Simulation summary

r2SCAN+rVV10 gives amorphous Ge₀.₅Zn₀.₄Al₀.₁O₁.₅₅ (remark: a learned potential made the glass) a Born effective charge averaged over Al atoms of 2.85 e, a Born effective charge averaged over Ge atoms of 3.44 e, a Born effective charge averaged over O atoms of -1.86 e and a Born effective charge averaged over Zn atoms of 2.20 e.
r2SCAN+rVV10 predicts that amorphous Zr₀.₇₃Hf₀.₂₇OxNy (N/(N+O) = 0.49) (remark: a learned potential made the glass) has a Born effective charge averaged over Hf atoms of 4.83 e, a Born effective charge averaged over N atoms of -3.44 e, a Born effective charge averaged over O atoms of -2.80 e and a Born effective charge averaged over Zr atoms of 5.04 e.
r2SCAN+rVV10 predicts that amorphous Hf₀.₈₂Y₀.₁La₀.₀₈O₁.₉₁ (remark: a learned potential made the glass) has a Born effective charge averaged over Hf atoms of 4.95 e, a Born effective charge averaged over La atoms of 4.32 e, a Born effective charge averaged over O atoms of -2.51 e and a Born effective charge averaged over Y atoms of 3.90 e.
r2SCAN+rVV10 gives amorphous As₁₄Ge₂₁S₃₈Sb₂₇ (remark: a learned potential made the glass) a Born effective charge averaged over As atoms of -0.63 e, a Born effective charge averaged over Ge atoms of 2.28 e, a Born effective charge averaged over S atoms of -2.14 e and a Born effective charge averaged over Sb atoms of 1.53 e.
r2SCAN+rVV10 predicts that amorphous B₀.₃₇Si₀.₃₂Ca₀.₃₁O₁.₅₀₅ (remark: a learned potential made the glass) has a Born effective charge averaged over B atoms of 2.19 e, a Born effective charge averaged over Ca atoms of 2.36 e, a Born effective charge averaged over O atoms of -1.70 e and a Born effective charge averaged over Si atoms of 3.13 e.
r2SCAN+rVV10 predicts that amorphous Ge₂₆Se₅₂Te₂₂ (remark: a learned potential made the glass) has a Born effective charge averaged over Ge atoms of 2.35 e, a Born effective charge averaged over Se atoms of -1.21 e and a Born effective charge averaged over Te atoms of 0.09 e.
r2SCAN+rVV10 gives amorphous Al₀.₆₁P₀.₂₅Si₀.₁₄O₁.₈₂ (remark: a learned potential made the glass) a Born effective charge averaged over Al atoms of 2.79 e, a Born effective charge averaged over O atoms of -1.66 e, a Born effective charge averaged over P atoms of 3.53 e and a Born effective charge averaged over Si atoms of 3.15 e.
r2SCAN+rVV10 predicts that amorphous Al₀.₆₁Mg₀.₁₇B₀.₁₄Ti₀.₀₈O₁.₄₅₅ (remark: a learned potential made the glass) has a Born effective charge averaged over Al atoms of 2.79 e, a Born effective charge averaged over B atoms of 2.25 e, a Born effective charge averaged over Mg atoms of 2.05 e, a Born effective charge averaged over O atoms of -1.86 e and a Born effective charge averaged over Ti atoms of 4.01 e.
r2SCAN+rVV10 gives amorphous B₀.₅₉P₀.₂₃Al₀.₁₈O₁.₇₃ (remark: a learned potential made the glass) a Born effective charge averaged over Al atoms of 2.84 e, a Born effective charge averaged over B atoms of 2.26 e, a Born effective charge averaged over O atoms of -1.54 e and a Born effective charge averaged over P atoms of 3.53 e.
r2SCAN+rVV10 predicts that amorphous In₀.₄₆Zn₀.₃₅Sn₀.₁₉O₁.₄₂ (remark: a learned potential made the glass) has a Born effective charge averaged over In atoms of 3.25 e, a Born effective charge averaged over O atoms of -2.11 e, a Born effective charge averaged over Sn atoms of 3.95 e and a Born effective charge averaged over Zn atoms of 2.17 e.
r2SCAN+rVV10 predicts that amorphous Al₀.₈B₀.₂O₁.₅ (remark: a learned potential made the glass) has a Born effective charge averaged over Al atoms of 2.79 e, a Born effective charge averaged over B atoms of 2.23 e and a Born effective charge averaged over O atoms of -1.79 e.
r2SCAN+rVV10 gives amorphous Si₀.₅₆B₀.₃₈Ca₀.₀₆O₁.₇₅ (remark: a learned potential made the glass; the cells have voids) a Born effective charge averaged over B atoms of 2.24 e, a Born effective charge averaged over Ca atoms of 2.28 e, a Born effective charge averaged over O atoms of -1.59 e and a Born effective charge averaged over Si atoms of 3.20 e.
r2SCAN+rVV10 gives amorphous Si₀.₅₅Li₀.₃₃Y₀.₁₂O₁.₄₄₅ (remark: a learned potential made the glass) a Born effective charge averaged over Li atoms of 1.06 e, a Born effective charge averaged over O atoms of -1.73 e, a Born effective charge averaged over Si atoms of 3.14 e and a Born effective charge averaged over Y atoms of 3.54 e.
r2SCAN+rVV10 predicts that amorphous Hf₀.₅₆Al₀.₄₄O₁.₇₈ (remark: a learned potential made the glass) has a Born effective charge averaged over Al atoms of 2.98 e, a Born effective charge averaged over Hf atoms of 4.82 e and a Born effective charge averaged over O atoms of -2.26 e.
r2SCAN+rVV10 predicts that amorphous Ge₂₂Se₅₃Te₂₅ (remark: a learned potential made the glass) has a Born effective charge averaged over Ge atoms of 2.47 e, a Born effective charge averaged over Se atoms of -1.09 e and a Born effective charge averaged over Te atoms of 0.19 e.
r2SCAN+rVV10 predicts that amorphous Al₀.₅₆Hf₀.₂₉La₀.₁₅OxNy (N/(N+O) = 0.13) (remark: a learned potential made the glass) has a Born effective charge averaged over Al atoms of 2.80 e, a Born effective charge averaged over Hf atoms of 4.53 e, a Born effective charge averaged over La atoms of 4.15 e, a Born effective charge averaged over N atoms of -2.64 e and a Born effective charge averaged over O atoms of -2.22 e.